Simulation summary

A surface O atom (bonded to 3 Hf, and to Ge of the adsorbate; 1.4 Å below the adsorbate-free surface's top heavy atom) beside reacted GeCl4 (split into Cl3Ge (on Hf and O) and Cl (on Hf)) on monoclinic HfO₂(-111) hydroxylated to 2.3 bridged and 2.3 terminal OH groups/nm² (coverage 0.76 × 10¹⁴ cm⁻²) was studied in r2SCAN on r2SCAN+rVV10 geometries (remark: other products may be lower), where its net Bader charge of the oxygen atom in the ground state equals -1.35 e and its O Bader charge (core-hole state, incl. hole charge) equals -0.83 e. Within r2SCAN, the Al_La–V_La pair in hexagonal lanthana (charge -3, atom: O with 1 Al at 1.79 Å and 2 La at 2.30 Å, 1.8 Å from the defect) is found to have a net Bader charge on O in the ground state of -1.47 e and a Bader charge difference Δq of O (defective minus pristine crystal) of -0.11 e. An O atom (in HO4Ru; bonded to Ru) of reacted RuO4 (turned into HO4Ru (with H from the slab, on Ge)) on dimerized Ge(100) (2×1) fully covered by OH/H pairs, one per dimer, with the OH groups in line along one side of the row (coverage 0.78 × 10¹⁴ cm⁻²) was studied in r2SCAN on r2SCAN+rVV10 geometries (remark: other products may be lower; less sure, as electrons probably drifted into a level that the hole pulls down), where its O Bader charge (core-hole state, incl. hole charge) equals -0.41 e and its extra electrons in the adsorbate's Bader volumes with the core hole relative to the ground state (overestimate of charge transfer) equals 0.39. The Ga_Hf–Sr_Hf pair in ordered Hf₀.₅Zr₀.₅O₂ (space group #7) (ferroelectric orthorhombic phase with alternating (001) planes of Hf and Zr, q = -3) was studied in r2SCAN, where its Bader effective charge of an individual O atom at a distance of 1.2 Å from the defect center equals -1.31 e, its Bader effective charge of an individual O atom at a distance of 1.9 Å from the defect center equals -1.34 e, its Bader effective charge of an individual O atom at a distance of 2.3 Å from the defect center equals -1.33 e, its Bader effective charge of an individual O atom at a distance of 2.7 Å from the defect center equals -1.34 e, its Bader effective charge of an individual O atom at a distance of 2.8 Å from the defect center equals -1.31 e and its Bader effective charge of an individual O atom at a distance of 2.9 Å from the defect center equals -1.34 e. Within r2SCAN, Cl on O's site next to Sc on Zr's site in monoclinic ZrO2 (space group P21/c) (charge 0, on the O site with 3 Zr at 2.05 to 2.16 Å, atom: O with 3 Zr at 2.15 to 2.26 Å and 1 Sc at 2.20 Å, 2.2 Å from the defect) is found to have a net Bader charge on O in the ground state of -1.36 e and a Bader charge difference Δq of O (defective minus pristine crystal) of 0.00 e. A surface O atom (bonded to Zn and Ga, and to Zr of the adsorbate; 0.5 Å below the adsorbate-free surface's top heavy atom) beside reacted Zr(NEtMe)4 (turned into C12H33N4Zr (with H from the slab, on Ga and O)) on amorphous InGaZnO4 with 6.9 OH per nm² (coverage 0.43 per nm²) was studied in r2SCAN on r2SCAN+rVV10 geometries (remark: one small patch, and a learned potential made the glass; the surface is metastable, as it has a lower form; other products may be lower), where its net Bader charge of the oxygen atom in the ground state equals -1.30 e and its O Bader charge (core-hole state, incl. hole charge) equals -0.80 e. An O atom (bonded to N and Si of the surface) of adsorbed atomic O on β-Si3N4(0001) with 6.0 F and 6.0 NH per nm² (coverage 0.67 per nm²) was studied in r2SCAN on r2SCAN+rVV10 geometries (remark: a bond of the surface opens), where its net Bader charge of the oxygen atom in the ground state equals -0.97 e, its O Bader charge (core-hole state, incl. hole charge) equals -0.56 e and its extra electrons in the adsorbate's Bader volumes with the core hole relative to the ground state (overestimate of charge transfer) equals 0.59. Within r2SCAN, the Ga_In–Zr_In pair in bixbyite indium(III) oxide (space group #206) (charge state +1, on the In site with 6 O neighbors at 2.18 Å and the In site with 6 O neighbors at 2.13–2.23 Å) is found to have a Bader effective charge of an individual O atom at a distance of 0.8 Å from the defect center of -1.32 e, an average Bader charge of 3 O atoms 2.5 Å from the defect center of -1.31 e, a Bader effective charge of an individual O atom at a distance of 2.6 Å from the defect center of -1.29 e, a Bader effective charge of an individual In atom at a distance of 2.8 Å from the defect center of 1.93 e, a Bader effective charge of an individual O atom at a distance of 2.9 Å from the defect center of -1.29 e and an average Bader charge of 2 O atoms 3.0 Å from the defect center of -1.31 e. O occupying the C lattice site at a (4,4)-type quadruple Shockley fault lying in the (0001) plane of SiC (silicon carbide) (space group #186) (4H stacking, Zhdanov indices ordered towards the Si face, total charge 0 e) was studied in r2SCAN (VASP), where its Bader charge of O at the site nearest the fault plane equals -1.7 e, its closest oxygen–silicon contact at the position nearest the plane of the fault equals 1.828 Å, its off-center displacement of O at the site closest to the fault plane equals 0.33 Å, its QTAIM charge of O at a site remote from the fault equals -1.7 e, its shortest O–Si bond length far from the fault equals 1.675 Å and its off-center displacement of O far from the fault equals 0.71 Å. The Nb_W–O_Se pair in 2H-tungsten diselenide (space group #194) (2H polytype, at the measured lattice, charge -1, atom: O with 2 W at 2.06 Å and 1 Nb at 2.11 Å, part of the defect) was studied in r2SCAN, where its net Bader charge on O in the ground state equals -1.13 e. The Al_Mg–V_O pair in MgO (magnesium oxide) (space group #225) (in the q = +1 charge state) was studied in r2SCAN, where its Bader effective charge of an individual O atom at a distance of 3.8 Å from the defect center equals -1.68 e and its average Bader charge of 3 Mg atoms 4.4 Å from the defect center equals 1.67 e. The Ca_Ga–Hf_Ga pair in beta-gallium(III) oxide (space group #12) (q = 0, 6-fold coordinated Ga site, host Ga–O bond lengths 1.94–2.07 Å) was studied in r2SCAN, where its Bader effective charge of an individual O atom at a distance of 1.4 Å from the defect center equals -1.31 e, its Bader effective charge of an individual O atom at a distance of 1.6 Å from the defect center equals -1.34 e, its average Bader charge of 2 O atoms 2.6 Å from the defect center equals -1.32 e, its average Bader charge of 2 O atoms 2.7 Å from the defect center equals -1.33 e, its Bader effective charge of an individual O atom at a distance of 3.4 Å from the defect center equals -1.31 e and its Bader effective charge of an individual O atom at a distance of 3.5 Å from the defect center equals -1.34 e. Within r2SCAN, the Ge_Y–N_O pair in cubic yttria (space group #206) (-2 charge state, on the 6-fold coordinated Y site (Y–O = 2.28 Å)) is found to have a Bader effective charge of an individual O atom at a distance of 3.2 Å from the defect center of -1.43 e, a Bader effective charge of an individual O atom at a distance of 3.4 Å from the defect center of -1.47 e, a Bader effective charge of an individual O atom at a distance of 3.6 Å from the defect center of -1.47 e, a Bader effective charge of an individual Y atom at a distance of 3.6 Å from the defect center of 2.20 e, an average Bader charge of 2 O atoms 3.7 Å from the defect center of -1.48 e and a Bader effective charge of an individual O atom at a distance of 3.8 Å from the defect center of -1.47 e. Within r2SCAN on r2SCAN+rVV10 geometries, an O atom (bonded to H and C) of intact adsorbed HCOOH on bare Cu(100) slab (coverage 0.99 × 10¹⁴ cm⁻²) is found to have a net Bader charge of the oxygen atom in the ground state of -1.22 e, an O Bader charge (core-hole state, incl. hole charge) of -0.82 e and an extra electrons in the adsorbate's Bader volumes with the core hole relative to the ground state (overestimate of charge transfer) of 0.70. A surface O atom (bonded to Si and Ge; 1.3 Å below the adsorbate-free surface's top heavy atom) beside reacted F2 (split into 2 × F (on Si)) on Si0.5Ge0.5(100), with OH on each dimer's Si and H on its Ge, on alternate sides of the row (coverage 0.82 per nm²) was studied in r2SCAN on r2SCAN+rVV10 geometries (remark: one random arrangement of the alloy; other products may be lower), where its net Bader charge of the oxygen atom in the ground state equals -1.47 e and its O Bader charge (core-hole state, incl. hole charge) equals -0.88 e. An O atom (bonded to C and Si; one of 3 alike) of intact adsorbed (3-aminopropyl)triethoxysilane on a-SiO₂ (4.1 F/nm²) (coverage 0.69 × 10¹⁴ cm⁻²) was studied in r2SCAN on r2SCAN+rVV10 geometries (remark: one small patch, and a learned potential made the glass; the surface is metastable, as it has a lower form), where its net Bader charge of the oxygen atom in the ground state equals -1.40 e, its O Bader charge (core-hole state, incl. hole charge) equals -0.79 e, its extra electrons in the adsorbate's Bader volumes with the core hole relative to the ground state (overestimate of charge transfer) equals 0.05 and its CLS_max − CLS_min for O 1s over like atoms (initial state) equals 0.26 eV. A surface O atom (bonded to H and 2 Al, and to Zr of the adsorbate; donating an H bond to O; 1.2 Å below the adsorbate-free surface's top heavy atom) beside intact adsorbed Zr(NMe2)4 on amorphous Al₂O₃ with 7.2 OH groups/nm² (coverage 0.45 × 10¹⁴ cm⁻²) was studied in r2SCAN on r2SCAN+rVV10 geometries (remark: one small patch, and a learned potential made the glass; the surface is metastable, as it has a lower form; at best metastable, as a reacted form is lower), where its net Bader charge of the oxygen atom in the ground state equals -1.52 e and its O Bader charge (core-hole state, incl. hole charge) equals -0.91 e. An O atom (bonded to C, and to Al of the surface; O-C 1.21 Å, O-surface Al 1.87 Å; one of 2 alike) of intact adsorbed Mo(CO)6 on clean AlN(10-10) surface (coverage 1.08 × 10¹⁴ cm⁻²) was studied in r2SCAN on r2SCAN+rVV10 geometries (remark: a bond of the surface opens), where its net Bader charge of the oxygen atom in the ground state equals -1.35 e, its O Bader charge (core-hole state, incl. hole charge) equals -0.83 e, its extra electrons in the adsorbate's Bader volumes with the core hole relative to the ground state (overestimate of charge transfer) equals 0.22 and its CLS_max − CLS_min for O 1s over like atoms (initial state) equals 0.12 eV. An O atom (bonded to 2 Si of the surface) of reacted SOCl2 (split into Cl2S (with no bond to the surface) and O (on Si)) on Si(100)-(2×1):Cl with Cl–Si–Si–Cl dimers (coverage 0.85 × 10¹⁴ cm⁻²) was studied in r2SCAN on r2SCAN+rVV10 geometries (remark: other products may be lower), where its net Bader charge of the oxygen atom in the ground state equals -1.62 e, its O Bader charge (core-hole state, incl. hole charge) equals -0.95 e and its extra electrons in the adsorbate's Bader volumes with the core hole relative to the ground state (overestimate of charge transfer) equals 0.30. Within r2SCAN on r2SCAN+rVV10 geometries, a surface O atom (bonded to Ti, and to Ti of the adsorbate; 0.4 Å above the adsorbate-free surface's top heavy atom) beside the adsorbed product of the step O-TiCl3* + H2O → O-TiCl2(OH)* + HCl (earlier: TiCl4 binds at O-H and loses Cl as HCl) on hydroxylated anatase TiO2(001), with 4.7 terminal OH per nm² (coverage 0.78 per nm²) (remark: the real surface's full reconstruction is left out; the product may have lower forms) is found to have a net Bader charge of the oxygen atom in the ground state of -1.06 e and an O Bader charge (core-hole state, incl. hole charge) of -0.69 e. Within r2SCAN, the Sr_La–Hᵢ pair in rhombohedral perovskite LAO (in the q = 0 charge state) is found to have a Bader effective charge of an individual O atom at a distance of 2.9 Å from the defect center of -1.57 e, a Bader effective charge of an individual O atom at a distance of 3.1 Å from the defect center of -1.57 e, a Bader effective charge of an individual La atom at a distance of 3.1 Å from the defect center of 2.14 e, a Bader effective charge of an individual O atom at a distance of 3.2 Å from the defect center of -1.57 e, a Bader effective charge of an individual O atom at a distance of 3.3 Å from the defect center of -1.56 e and a Bader effective charge of an individual La atom at a distance of 3.4 Å from the defect center of 2.16 e. Al on Si's site next to a vacancy of O in ZrSiO4 (space group I41/amd) (charge +1) was studied in r2SCAN, where its Bader effective charge of an individual O atom at a distance of 5.3 Å from the defect center equals -1.45 e and its Bader effective charge of an individual O atom at a distance of 5.5 Å from the defect center equals -1.50 e. Within r2SCAN on r2SCAN+rVV10 geometries, a surface O atom (bonded to 3 Zn; 2.7 Å below the adsorbate-free surface's top heavy atom) beside intact adsorbed SiMe3(NMe2) on fluorinated wurtzite ZnO(10-10) slab, 11.9 F per nm² (coverage 0.75 × 10¹⁴ cm⁻²) (remark: the surface is metastable, as it has a lower form; a bond of the surface opens) is found to have a net Bader charge of the oxygen atom in the ground state of -1.24 e and an O Bader charge (core-hole state, incl. hole charge) of -0.77 e. A Sc_Ce center in ceria (cerium dioxide) (charge -1, atom: O with 1 Sc at 2.33 Å and 3 Ce at 2.33 Å, 2.3 Å from the defect) was studied in r2SCAN, where its net Bader charge on O in the ground state equals -1.22 e and its Bader charge difference Δq of O (defective minus pristine crystal) equals -0.03 e.